First-principles data

- Pd4Nb (#87): vdW-DF2 average volume per atom 17.0 Å³/atom
- CuW2Ta3 (#123): r2SCAN+D3(BJ)-ATM average volume per atom 16.1 Å³/atom
- Y3N2 (#12): PET-OMat-S (machine-learned potential) average volume per atom 18.4 Å³/atom
- TiVW2N4 (Pmm2): r²SCAN average volume per atom 9.6 Å³/atom
- VLu2AsO8 (#119): PBEsol average volume per atom 12.7 Å³/atom
- Be2MgSe3 (#9): r²SCAN average volume per atom 19.9 Å³/atom
- Al3N2As (#119): PBEsol average volume per atom 13.7 Å³/atom
- AlZnLu (#74): SCAN+rVV10 average volume per atom 17.9 Å³/atom